{"formula": "tetragonal TaSn2(101) slab", "sg": "I4/mcm", "case": "slab thickness = 8.6 Å", "xc": "optB88-vdW", "mean density of states in a window of roughly ±0.2 eV centred on E_F [states/eV per atom]": 0.529}
{"formula": "orthorhombic Sr3Ga4(010) slab", "sg": "Immm", "case": "slab thickness = 11.8 Å", "xc": "PBEsol", "mean density of states in a window of roughly ±0.2 eV centred on E_F [states/eV per atom]": 0.762}
{"formula": "tetragonal BaFeCoP2", "sg": "I-4m2", "xc": "PET-OMat-S (machine-learned potential)", "mean atomic volume [Å^3/atom]": 18.0}
{"formula": "monoclinic ordered Hg0.5Zn0.5S0.75Te0.25", "sg": "Pm", "case": "Al dopant on a Zn site (site 2 of 4), 1 out of 8", "xc": "MS0", "remark": "doubtful: it includes the strain energy of another functional's geometry", "substitution energy [eV]": -0.21}
{"formula": "monoclinic Sr3Ag11", "sg": "C2/m", "case": "Y dopant on a Sr site (16-fold site), 1 out of 6", "xc": "optB86b-vdW", "remark": "doubtful: it includes the strain energy of another functional's geometry", "substitution energy [eV]": 0.12}
{"formula": "FePtNi2", "sg": "I4/mmm", "case": "neutral Ni-on-Fe antisite (site 2 of 2), 48-atom cell, from the pure elements", "xc": "PBEsol", "ΔE_f [eV]": 0.39}
{"formula": "hexagonal Zr6CuTe2(10-10) slab", "sg": "P-62m", "case": "slab thickness = 6.6 Å", "xc": "r²SCAN", "mean density of states in a window of roughly ±0.2 eV centred on E_F [states/eV per atom]": 1.347}
{"formula": "Ti4MnAu3", "sg": "P4/mmm", "xc": "PBEsol", "mean density of states in a window of roughly ±0.4 eV centred on E_F [states/eV per atom]": 0.958, "near-E_F spin polarization [%]": -0.31, "maximum site-projected spin moment [Bohr magnetons]": 0.349}
{"formula": "tetragonal MoGeSi(100) slab", "sg": "P4/nmm", "case": "slab thickness = 8.5 Å", "xc": "LDA", "work function [eV]": 4.96}
{"formula": "MgRh2Zn2", "sg": "P4/mbm", "case": "(100) surface, 10.3 Å film", "xc": "r²SCAN", "surface formation energy [J m⁻²]": 1.71}
{"formula": "orthorhombic AuTlSb", "sg": "Pna2_1", "xc": "r2SCAN+SOC", "remark": "doubtful: it includes the strain energy of another functional's geometry", "formation energy from the elements [eV per atom]": -0.11}
{"formula": "orthorhombic TiTaVNbO8", "sg": "Pmm2", "xc": "MACE-MPA-0 (machine-learned potential)", "mean atomic volume [Å^3/atom]": 18.9}
{"formula": "cubic LiLuNiGe(110) slab", "sg": "F-43m", "case": "slab thickness = 4.3 Å", "xc": "r²SCAN", "surface formation energy [J m⁻²]": 1.10}
{"formula": "Nb2Ni9Cu", "sg": "P4/mmm", "case": "V substituting for Nb, 1 in 8", "xc": "r2SCAN+rVV10+SOC", "mean density of states in a window of roughly ±0.4 eV centred on E_F [states/eV per atom]": 0.705}
{"formula": "triclinic In2AlAsSb2", "sg": "P1", "xc": "HSE06", "strong-absorption onset (α = 10 μm⁻¹) [eV]": 1.958, "reflectance at 589 nm [%]": 38.61, "589 nm extinction coefficient": 0.668, "optical constant n at 193 nm": 1.015, "193 nm extinction coefficient": 2.423}
{"formula": "tetragonal HfPdCu", "sg": "P4/mmm", "xc": "r²SCAN", "calculated E_g [eV]": 0.00}
{"formula": "monoclinic Na2Tl3Br5(110) slab", "sg": "C2/m", "case": "slab thickness = 8.4 Å", "xc": "HSE06", "valence band maximum below the vacuum level [eV]": 6.17}
{"formula": "tetragonal Ge2C(110) slab", "sg": "I4_1/amd", "case": "slab thickness = 14.7 Å", "xc": "rMS-RPBEl", "mean density of states in a window of roughly ±0.2 eV centred on E_F [states/eV per atom]": 0.215}
{"formula": "trigonal Co2Ga2Ge(10-10) slab", "sg": "P-3m1", "case": "slab thickness = 10.2 Å", "xc": "PBEsol", "work function [eV]": 4.66}
{"formula": "SnGe2", "sg": "C2/m", "case": "(100) surface, 18.9 Å film, hydrogen-capped", "xc": "r²SCAN", "calculated E_g [eV]": 0.22}
{"formula": "tetragonal Ti2Rh8ZnIn3Ga2", "sg": "I4/mmm", "xc": "PET-MAD-S 1.6 (machine-learned potential)", "G_VRH [GPa]": 38.07, "VRH Young's modulus [GPa]": 106.5, "ω_max(Γ) of the simulation cell [cm^-1]": 253.6, "formation energy referenced to the P4/mmm phases of TiRh4Zn2Ga and TiRh4In2Ga [meV/atom]": -1.660, "Voigt-Reuss-Hill Poisson ratio ν_VRH": 0.399}
{"formula": "cubic SrRuO3", "sg": "Pm-3m", "xc": "PBEsol", "magnetic moment per atom [μB per atom]": 0.28, "experiment": "SrRuO3 (orthorhombic): saturation moment per atom 0.28 μB (low temperature)"}
{"formula": "orthorhombic BaSrNiO4", "sg": "Cmcm", "xc": "HSE06", "maximum site-projected spin moment [Bohr magnetons]": 0.046}
{"formula": "Cd2SnGeP2As2", "sg": "C2", "xc": "PBEsol", "formation energy from the elements [eV per atom]": -0.08}
{"formula": "monoclinic Ta2Pd4Au3(001) slab", "sg": "C2/m", "case": "slab thickness = 16.3 Å", "xc": "r2SCAN+SOC", "mean density of states in a window of roughly ±0.2 eV centred on E_F [states/eV per atom]": 0.429}
{"formula": "stannite Cu2CdSnTe4", "xc": "PBEsol+D3(BJ)", "calculated largest spacing between adjacent energy levels near the Fermi level [eV]": 0.423, "calculated occupied-unoccupied gap [eV]": 0.000}
{"formula": "Cu2ZrF8", "sg": "I422", "case": "(101) surface, 14.1 Å film", "xc": "r²SCAN", "maximum site-projected spin moment [Bohr magnetons]": 0.787}
{"formula": "tetragonal ScNbPd14", "sg": "P4/mmm", "case": "Li dopant on a Pd site (site 2 of 5), 1 out of 28", "xc": "r²SCAN", "mean density of states in a window of roughly ±0.4 eV centred on E_F [states/eV per atom]": 0.863}
{"formula": "orthorhombic MgSiO3", "sg": "Imm2", "case": "neutral missing O atom (site 4 of 4), 30-site supercell, all Δμ = 0 relative to the elemental phases", "xc": "HSE06", "remark": "doubtful: it includes the strain energy of another functional's geometry", "ΔE_f [eV]": 6.59}
{"formula": "tetragonal Pt4Au(101) slab", "sg": "I4/m", "case": "slab thickness = 10.0 Å", "xc": "r²SCAN", "surface formation energy [J m⁻²]": 1.91}
{"formula": "tetragonal Y4Ag3Zn", "sg": "P4/mmm", "case": "Ga dopant on a Zn site, 1 out of 4", "xc": "SevenNet-l3i5 (machine-learned potential)", "substitution energy [eV]": -0.58}
{"formula": "Mg3N2", "sg": "Ia-3", "case": "Be substituting for Mg, 1 in 24", "xc": "PBEsol", "calculated largest spacing between adjacent energy levels near the Fermi level [eV]": 1.488, "calculated occupied-unoccupied gap [eV]": 1.488, "experiment": "undoped Mg3N2 (anti-bixbyite, Ia-3): band gap 2.8 eV"}